We ran harmonic free energies on rev-vdW-DF2 on Cl/ScSi(010) (adatom layer, Sc/Si-terminated surface, c < a < b) (1.16 nm² cell) (remark: not checked against measurements; rough, and ignores reactions; a lower bound, as no denser layer was counted) and found that its coverage in equilibrium with 10 Pa of Cl2 at 200 °C is 10.3 per nm², its coverage in equilibrium with 10 Pa of Cl2 at 300 °C is 10.3 per nm² and its coverage in equilibrium with 10 Pa of Cl2 at 400 °C is 10.3 per nm².